At the HSE06 on r2SCAN geometries level, interstitial Si at the Si core of the Lomer edge dislocation in SiC [F-43m] (Burgers vector 1/2⟨110⟩, line along ⟨110⟩, glide plane (001), core structure: 5/7 ring, one defect per 12.3 Å of line) (remark: the same calculation in r2SCAN missed its lab check in Si; an electronic state is unsure; the crystal between the cell's cores is strongly sheared) shows an Eb to the dislocation (Eb > 0 attractive), EF at midgap, q_core = +1, q_bulk = +3 of 5.95 eV, a defect–dislocation binding energy for q = +2, positive for attraction of 6.22 eV and a defect–dislocation binding energy for q = 0, positive for attraction of 7.88 eV.